Simulation summary

Q: What does DFT-r2SCAN give for Mg1 Mo2 Si2 [P4/mbm, tetragonal]?
A: The interband contribution to ε2 at 0.5 eV is 5.5, the interband contribution to ε2 at 0.75 eV is 5.2, the interband contribution to ε2 at 1 eV is 11, the interband contribution to ε2 at 1.25 eV is 8.6, the interband contribution to ε2 at 1.5 eV is 8.9 and the interband contribution to ε2 at 2 eV is 28.

Task: estimate the DFT-r2SCAN result for In1 Ru2 Y2 [Immm, orthorhombic].
Answer: interband contribution to ε2 at 3 eV 14 and interband contribution to ε2 at 5 eV 6.1

Task: estimate the DFT-r2SCAN result for Mo5 Ta6 Zn1 [Immm, orthorhombic].
Answer: interband contribution to ε2 at 3 eV 19 and interband contribution to ε2 at 5 eV 16

Q: What does DFT-r2SCAN give for Co1 Pt1 Sc2 [Fm-3m, cubic]?
A: The interband contribution to ε2 at 3 eV is 9.3 and the interband contribution to ε2 at 5 eV is 11.

Q: What does DFT-r2SCAN give for N2 P1 Ti3 [P6_3/mmc, hexagonal]?
A: The interband contribution to ε2 at 3 eV is 6.6 and the interband contribution to ε2 at 5 eV is 7.4.

Q: What does DFT-r2SCAN give for Pd2 Si3 [P6_3/mmc, hexagonal]?
A: The interband contribution to ε2 at 3 eV is 15 and the interband contribution to ε2 at 5 eV is 6.5.

Task: estimate the DFT-r2SCAN result for La2Pd2In [Immm].
Answer: interband contribution to ε2 at 0.5 eV 35, interband contribution to ε2 at 0.75 eV 43, interband contribution to ε2 at 1 eV 38, interband contribution to ε2 at 1.25 eV 28, interband contribution to ε2 at 1.5 eV 24 and interband contribution to ε2 at 2 eV 16

Q: What does DFT-r2SCAN give for Ir5 Sc4 Zr1 [P4/mmm, tetragonal]?
A: The interband contribution to ε2 at 3 eV is 9.2 and the interband contribution to ε2 at 5 eV is 18.

Q: What does DFT-r2SCAN give for Hf1 Pd6 Pt1 [P4/mmm, tetragonal]?
A: The interband contribution to ε2 at 0.5 eV is 86, the interband contribution to ε2 at 0.75 eV is 58, the interband contribution to ε2 at 1 eV is 36, the interband contribution to ε2 at 1.25 eV is 27, the interband contribution to ε2 at 1.5 eV is 23 and the interband contribution to ε2 at 2 eV is 26.

Q: What does DFT-r2SCAN give for Mg2Zn7 [R-3m]?
A: The interband contribution to ε2 at 0.5 eV is 143, the interband contribution to ε2 at 0.75 eV is 86, the interband contribution to ε2 at 1 eV is 65, the interband contribution to ε2 at 1.25 eV is 54, the interband contribution to ε2 at 1.5 eV is 46 and the interband contribution to ε2 at 2 eV is 28.

Q: What does DFT-r2SCAN give for ordered Mg0.5Zn1.5Au [Immm, orthorhombic]?
A: The interband contribution to ε2 at 3 eV is 10 and the interband contribution to ε2 at 5 eV is 2.9.

Task: estimate the DFT-r2SCAN result for V2Ni3Rh3 [Pmmm].
Answer: interband contribution to ε2 at 3 eV 24 and interband contribution to ε2 at 5 eV 6.7

Q: What does DFT-r2SCAN give for La2Cu3ZnGa4 [P-4m2]?
A: The interband contribution to ε2 at 0.5 eV is 56, the interband contribution to ε2 at 0.75 eV is 39, the interband contribution to ε2 at 1 eV is 28, the interband contribution to ε2 at 1.25 eV is 20, the interband contribution to ε2 at 1.5 eV is 18 and the interband contribution to ε2 at 2 eV is 14.

Q: What does DFT-r2SCAN give for Zr2AuGa3 [Cm]?
A: The interband contribution to ε2 at 3 eV is 16 and the interband contribution to ε2 at 5 eV is 13.

Task: estimate the DFT-r2SCAN result for B6 Co2 La1 [Immm, orthorhombic].
Answer: interband contribution to ε2 at 0.5 eV 31, interband contribution to ε2 at 0.75 eV 35, interband contribution to ε2 at 1 eV 23, interband contribution to ε2 at 1.25 eV 23, interband contribution to ε2 at 1.5 eV 24 and interband contribution to ε2 at 2 eV 17

Task: estimate the DFT-r2SCAN result for Ni3Al2 [Fdd2].
Answer: interband contribution to ε2 at 0.5 eV 92, interband contribution to ε2 at 0.75 eV 50, interband contribution to ε2 at 1 eV 33, interband contribution to ε2 at 1.25 eV 22, interband contribution to ε2 at 1.5 eV 19 and interband contribution to ε2 at 2 eV 17

Q: What does DFT-r2SCAN give for Mg1 Pt3 [Cmmm, orthorhombic]?
A: The interband contribution to ε2 at 3 eV is 9.7 and the interband contribution to ε2 at 5 eV is 5.6.

Task: estimate the DFT-r2SCAN result for HfZrGe [P-62m].
Answer: interband contribution to ε2 at 3 eV 9.5 and interband contribution to ε2 at 5 eV 8.1

Task: estimate the DFT-r2SCAN result for Cu2 La1 Zn10 [Fmmm, orthorhombic].
Answer: interband contribution to ε2 at 3 eV 11 and interband contribution to ε2 at 5 eV 5.8

Task: estimate the DFT-r2SCAN result for Cu14AlSi [Amm2].
Answer: interband contribution to ε2 at 0.5 eV 94, interband contribution to ε2 at 0.75 eV 42, interband contribution to ε2 at 1 eV 39, interband contribution to ε2 at 1.25 eV 33, interband contribution to ε2 at 1.5 eV 23 and interband contribution to ε2 at 2 eV 13

Task: estimate the r2SCAN+rVV10 result for Cu1 Sb1 Sr1 [I4_1md, tetragonal].
Answer: interband contribution to ε2 at 0.5 eV 0.17, interband contribution to ε2 at 0.75 eV 0.66, interband contribution to ε2 at 1 eV 0.95, interband contribution to ε2 at 1.25 eV 2.3, interband contribution to ε2 at 1.5 eV 8.1 and interband contribution to ε2 at 2 eV 19

Task: estimate the r2SCAN+rVV10 result for Ba3 Bi4 Pd2 [C2/m, monoclinic].
Answer: interband contribution to ε2 at 0.5 eV 25, interband contribution to ε2 at 0.75 eV 18, interband contribution to ε2 at 1 eV 20, interband contribution to ε2 at 1.25 eV 25, interband contribution to ε2 at 1.5 eV 21 and interband contribution to ε2 at 2 eV 12

Q: What does r2SCAN+rVV10 give for NH4Te2·NH3 [P1, triclinic]?
A: The interband contribution to ε2 at 0.5 eV is 0.38, the interband contribution to ε2 at 0.75 eV is 0.42, the interband contribution to ε2 at 1 eV is 0.31, the interband contribution to ε2 at 1.25 eV is 0.18, the interband contribution to ε2 at 1.5 eV is 0.65 and the interband contribution to ε2 at 2 eV is 1.5.

Q: What does DFT-r2SCAN give for Al1 In5 Zr6 [Immm, orthorhombic]?
A: The interband contribution to ε2 at 0.5 eV is 38, the interband contribution to ε2 at 0.75 eV is 23, the interband contribution to ε2 at 1 eV is 18, the interband contribution to ε2 at 1.25 eV is 21, the interband contribution to ε2 at 1.5 eV is 20 and the interband contribution to ε2 at 2 eV is 16.

Task: estimate the DFT-r2SCAN result for Au3 Ca1 Pd1 [Cmcm, orthorhombic].
Answer: interband contribution to ε2 at 0.5 eV 45, interband contribution to ε2 at 0.75 eV 33, interband contribution to ε2 at 1 eV 36, interband contribution to ε2 at 1.25 eV 26, interband contribution to ε2 at 1.5 eV 23 and interband contribution to ε2 at 2 eV 15

Task: estimate the DFT-r2SCAN result for ScCoPt2 [P4/mmm].
Answer: interband contribution to ε2 at 0.5 eV 30, interband contribution to ε2 at 0.75 eV 28, interband contribution to ε2 at 1 eV 24, interband contribution to ε2 at 1.25 eV 19, interband contribution to ε2 at 1.5 eV 19 and interband contribution to ε2 at 2 eV 28

Q: What does r2SCAN+rVV10 give for PaOBrCl [R3m]?
A: The interband contribution to ε2 at 0.5 eV is 13, the interband contribution to ε2 at 0.75 eV is 17, the interband contribution to ε2 at 1 eV is 4.9, the interband contribution to ε2 at 1.25 eV is 0.37, the interband contribution to ε2 at 1.5 eV is 0.64 and the interband contribution to ε2 at 2 eV is 0.00.

Task: estimate the r2SCAN+rVV10 result for Li1 Sc2 Te3 [Immm, orthorhombic].
Answer: interband contribution to ε2 at 0.5 eV 3.5, interband contribution to ε2 at 0.75 eV 5.1, interband contribution to ε2 at 1 eV 2.4, interband contribution to ε2 at 1.25 eV 1.7, interband contribution to ε2 at 1.5 eV 1.8 and interband contribution to ε2 at 2 eV 2.9

Task: estimate the DFT-r2SCAN result for Mg3Ir2Cu [Cmmm].
Answer: interband contribution to ε2 at 3 eV 11 and interband contribution to ε2 at 5 eV 6.1

Q: What does r2SCAN+rVV10 give for CuTe (copper(II) telluride) [P-3m1, trigonal]?
A: The interband contribution to ε2 at 0.5 eV is 18, the interband contribution to ε2 at 0.75 eV is 26, the interband contribution to ε2 at 1 eV is 18, the interband contribution to ε2 at 1.25 eV is 15, the interband contribution to ε2 at 1.5 eV is 11 and the interband contribution to ε2 at 2 eV is 3.9.

Task: estimate the DFT-r2SCAN result for Ag6 Mg1 [R-3m, rhombohedral].
Answer: interband contribution to ε2 at 3 eV 0.68 and interband contribution to ε2 at 5 eV 3.6

Q: What does DFT-r2SCAN give for Au1 Bi3 Zr5 [P6_3/mcm, hexagonal]?
A: The interband contribution to ε2 at 0.5 eV is 65, the interband contribution to ε2 at 0.75 eV is 44, the interband contribution to ε2 at 1 eV is 37, the interband contribution to ε2 at 1.25 eV is 28, the interband contribution to ε2 at 1.5 eV is 22 and the interband contribution to ε2 at 2 eV is 17.